Computed values

HSE06 on r2SCAN geometries predicts that an O atom (neighbours Ga at 1.86 Å (which has 4 O), In at 2.11 Å (3 O), In at 2.22 Å (5 O); 4.03 Å from the defect) at an O vacancy holding one H (charge 0; as H on metal; the missing O was bonded to 2 In and 1 Ga; nearest metals In at 2.0 Å, In at 2.1 Å, Ga at 2.2 Å, Ga at 3.4 Å and In at 3.5 Å) in a-InGaZnO₄ obtained at a quenching rate of 270 K ps⁻¹ (remark: not checked against measurements; a learned potential made the glass; the structure isn't a minimum in HSE06; this form is never the stable one in HSE06) has an isotropic ¹⁷O hyperfine coupling of -30.7 MHz, a principal ¹⁷O hyperfine value (smallest in size) of -21.7 MHz, a principal ¹⁷O hyperfine value (middle in size) of -21.7 MHz and a principal ¹⁷O hyperfine value (largest in size) of -48.7 MHz. DFT-r2SCAN gives cubic zinc-blende AlN with 16.7% of the cations substituted by Be and 16.7% by Si (fully relaxed Al₃₂Be₈Si₈N₄₈ supercell, one special quasi-random structure) (remark: not checked against measurements) a lattice constant a of 4.276 Å. r2SCAN-D4/SMD//B3LYP-D4 gives oxidation of the Ge-Ge bond of cluster-model germanium, Ge(GeH₃)₃-GeH₃, by peracetic acid (PAA) with added HF in water (microsolvated by 3 additional waters, 1 M etchant with its components preassociated, oxidation in a single step) (remark: this method missed its lab check; the change with temperature is unreliable; B3LYP-D4 and ωB97M-V disagree, so the saddle may be misplaced; ωB97M-V's barriers for Ge and SiGe are far above those from measured etch rates) a log10 of the Eyring rate per bond in s⁻¹ (80 °C, 1 mol/L of preassociated etchant) of -3.2. r2SCAN+rVV10 predicts that the etch step SF6(g) → F (on 2 Au) + SF5 (on 2 Au), where the SF5 is held only through its F, with no bond from its S to the surface (SF6 breaking its S-F bond) on pristine Au(111) surface (1.16 nm² slab cell) (remark: the saddle covers only a later part of the step; the saddle may be that of another motion) has a Bader charge of the reacting S atom at the transition state of 2.60 e and a Bader charge of the reacting F atom at the transition state of -0.65 e. PBE0-D3(BJ)/SMD//B3LYP-D4 predicts that the aqueous cleavage of the Ti-N bond of TiF3-NH2 (a cluster model of the oxidised surface of a nitride of Ti) by H3PO4 (3 further explicit waters, etchant at 1 mol/L, an alternative to the lowest path found, a path on which the metal first binds the new group) (remark: this method missed its lab check; the metal has fewer neighbors than in many solids, so may react far more easily than its film; the metal may hold too few waters; ωB97M-V's barriers on metals are below measured ones) has a Gibbs energy barrier at 25 °C (largest rise from the reactants or any minimum reached first) of 46.0 kJ/mol. DFT-r2SCAN gives an O atom (bonded to 1 In and 3 Zn at 1.89 to 2.20 Å) in a-InZnO (In:Zn = 1:2) (defect-free quenched configuration #4) (remark: such values missed their lab check; a learned potential made the glass; the sign means little, as η is near 1) a quadrupole coupling C_Q of ¹⁷O of 1.24 MHz and a field-gradient asymmetry η of 0.96. optB88-vdW//rev-vdW-DF2 predicts that RuCp2 adsorbed on Ru(10-15) precovered with 8.9 NH per nm² (slab cell with a surface area of 1.69 nm²) (remark: the same calculation in rev-vdW-DF2 missed its lab check on clean surfaces) has an adsorption energy (negative if bound) of -1.03 eV. RPBE//r2SCAN+rVV10 predicts that the ligand transfer F* + Sn(CH3)4 → CH3* + SnF(CH3)3, which hands CH3 to a top Hf atom (originally bonded to 6 F) on HfF₄(100) (1.52 nm² slab cell) (remark: not checked against measurements) has an energy of the most strongly bound state found (relative to the separated reactants) of 0.64 eV and a reaction energy (from the most strongly bound state found to the separated products) of 0.59 eV. ωB97X-D3(BJ) predicts that the transition state of the gas-phase abstraction Cu(hfac)(cod) + OH → Cu(cyclo[CH2CH2CHCHCH2CHCHCH])(hfac) + H2O (doublet path; cod: 1,5-cyclooctadiene, hfac: hexafluoroacetylacetonate) has a C-H distance (breaking bond) of 1.34 Å, a C-H Mayer bond order (breaking bond) of 0.55, a O-H distance (forming bond) of 1.30 Å and a O-H Mayer bond order (forming bond) of 0.37. PBEsol ΔSCF on HSE06 geometries predicts that an added F atom (bonded to 1 Si at 1.62 Å; 0.3 Å into the amorphous SiO2 from the interface) at a Si dangling bond (backed by three Si, a centre of the Pb family) with added F (charge 0; 0.3 Å into the Si0.75Ge0.25 from the interface) in a stack of film of SiO₂ on (110) Si₀.₇₅Ge₀.₂₅ fully strained to Si (remark: atoms' shifts narrowly missed their lab check; one small model of the interface) has a core-level F 1s binding energy (from the valence band maximum of Si0.75Ge0.25, calibrated to one measured line) of 685.48 eV. LC-ωPBE-D3(BJ)/SMD//B3LYP-D4 gives the reaction in which H₂O₂ oxidizes the Si-Si bond of the silicon model cluster SiH₂(SiH₃)-SiH₃ in water (stepwise oxidation mechanism, 2 additional explicit waters, etchant concentration 1 mol/L) (remark: this method missed its lab check) a Gibbs energy barrier at 25 °C (largest rise from the reactants or any minimum reached first) of 130.7 kJ/mol and a log10 of the Eyring rate per bond in s⁻¹ (25 °C, 1 mol/L of etchant) of -10.1. r2SCAN+rVV10 predicts that a short-circuited Pt(111)/wurtzite AlN(0001)/Pt(111) capacitor (8 cation planes thick, fcc Pt strained to fit the film, single domain, with 1/3 O added for each outermost cation at its top interface, polarized away from the top interface, at the interface that the polarization points toward) (remark: not checked against measurements; an electrode reconstructed; an interface reacted) has an areal density of contacts from the film's Al to the electrode's Pt of 16.0 per nm², a shortest length of contacts from the film's Al to the electrode's Pt of 2.50 Å and a mean length of contacts from the film's Al to the electrode's Pt of 2.61 Å. DFT-PBEsol gives monolayer SnSiSSe in the SnS structure (Si, Se above, Sn, S below) (structure relaxed starting from a polar configuration) (remark: not checked against measurements; another form is lower than the polar one) an effective charge of a metal atom over its polar displacement of 5.3 e. DFT-r2SCAN predicts that the Σ3 (552)/(112)[1-10] asymmetric tilt grain boundary in fcc Ir (remark: not checked against measurements) has a work of separation to the crystal's plain, relaxed faces of 5.14 J/m² and a work of cleaving the perfect crystal on the boundary's planes of 5.92 J/m². r2SCAN on r2SCAN+rVV10 geometries gives a Cl atom (bonded to Hf; Cl-Hf 2.31 Å) of intact adsorbed HfCl4 on clean β-Ga₂O₃(010) surface (coverage = 0.73/nm2) (remark: the surface is metastable, as it has a lower form; at best metastable, as a reacted form is lower; a bond of the surface opens) a Bader charge of Cl (ground state) of -0.56 e, a Bader charge of Cl (with the core hole, counting its charge) of 0.10 e and an adsorbate's gain of Bader electrons with the core hole (which overstates the charge transfer) of 0.19. LC-ωPBE-D3(BJ)/SMD//B3LYP-D4 gives Si-O bond breaking by H2O in the water-solvated SiF₃-OSiH₃ cluster model of SiO₂ (+6 explicit H2O, pure H2O, associative, not the lowest path found) (remark: this method missed its lab check; rough, as a constrained structure stands in for a saddle) a Gibbs energy barrier at 25 °C (largest rise from the reactants or any minimum reached first) of 33.6 kJ/mol. r2SCAN molecular dynamics predicts that one impact of a neutral 25 eV Ar atom on Cu(111) loaded with 9.1 Cl per nm², starting from the bare surface (θ = 0°, impact point 0.1 Å from the uppermost Cu atom, impact parameters 1.83 Å and 1.97 Å to two Cl atoms at +1.6 Å and +1.6 Å relative to the top, Ts = 0 K) (remark: the adsorbed layer starts crowded, so much of this may come from its strain's release; one trajectory, not a mean) has a kinetic energy of the atoms that stay (at the run's end, after 551 fs) of 4.22 eV, a gain in potential energy (at the run's end, after 551 fs) of 4.46 eV and an energy carried off by the damping that stands for the surrounding solid (at the run's end, after 551 fs) of 15.73 eV. TASK on r2SCAN geometries gives N-doped ZnTe (F-43m, 5.6×10²⁰ cm⁻³, 3.12% of Te sites substituted) (non-SOC calculation, ordered array of charge-neutral dopants, undoped r2SCAN+rVV10 cell parameters) (remark: not checked against measurements) an energy of the conduction valley at L relative to the band edge (undoped host) of 0.259 eV and a change on doping in the energy of the conduction valley at L relative to the band edge of 0.571 eV. LAK on r2SCAN geometries gives a Ga atom (bonded to 4 O; 3.80 Å from the defect) at interstitial H (charge -1; as H on metal; nearest metals Ga at 1.6 Å, Ga at 2.5 Å, Zn at 2.7 Å, Ga at 2.8 Å and Zn at 3.0 Å) in amorphous Ga-Zn oxide (Ga:Zn = 1:1) (remark: such values missed their lab check; a learned potential made the glass; usually not the lowest form at this charge; includes a lasting rearrangement of the glass) a quadrupole coupling C_Q of ⁷¹Ga of 15.0 MHz. rev-vdW-DF2//r2SCAN+rVV10 gives the etch step (*GeH)(*Si)2Si(OH) + H2O(g) + H2O(g) → (*Si)2Si(OH)2 + *GeH2 + H2O(g) (H2O breaking the Si-Ge dimer bond, with a second H2O as the proton's relay) on H/Si₀.₅Ge₀.₅(100)-(2×1) at a coverage of one H on each dimer atom (silicon atom with starting bonds of 1.66 Å to oxygen, 2.35 and 2.36 Å to silicon and 2.47 Å to germanium, losing the 2.47 Å bond, 1.22 nm² simulation cell) (remark: r2SCAN+rVV10 missed its lab check on barriers; one random arrangement of the alloy; the saddle may be that of another motion) an activation barrier (from the adsorbed state) of 0.92 eV, a transition-state energy (relative to the separated reactants) of 0.08 eV and a reverse barrier (from the adsorbed products) of 1.26 eV. harmonic transition-state theory on r2SCAN+rVV10//rev-vdW-DF2 predicts that the reaction HfCp2Cl* → HfCpCl* + (Cp)* on Si-terminated HfSi(210) (axes b < c < a) (remark: the same calculation in rev-vdW-DF2 missed its lab check on barriers) has a log10 of the forward rate constant in s⁻¹ (200 °C) of 9.0, a log10 of the forward rate constant in s⁻¹ (300 °C) of 9.7, a log10 of the forward rate constant in s⁻¹ (400 °C) of 10.2 and a log10 of the backward rate constant in s⁻¹ (300 °C, per site at unit coverages) of 6.1. optB88-vdW on rev-vdW-DF2 geometries predicts that an ordered monolayer of the thiol C6H5F9S (R-SH → RS* + ½ H2, R = 1H,1H,2H,2H-perfluorohexyl) on clean rhodium (111) surface (2-molecule cell, 3.22 molecules/nm²) (remark: not checked against measurements) has a reaction energy per molecule (from the uncoated surface and the gas, negative if favourable) of -2.63 eV. rev-vdW-DF2//r2SCAN+rVV10 predicts that CH₄ on the hydroxylated (001) facet of monoclinic-phase ZrO₂ bearing 7.5 bridging OH nm⁻² (molecularly adsorbed at 0.93 per nm²) (remark: not checked against measurements) has an adsorption energy (negative if bound) of -0.18 eV. DFT (LDA) predicts that zinc blende GaN with Ca on 16.7% of the cation sites and Sn on 16.7% of the cation sites (stress-free, one quasi-random Ga32Ca8Sn8N48 cell) (remark: not checked against measurements) has a lattice constant a of 4.645 Å.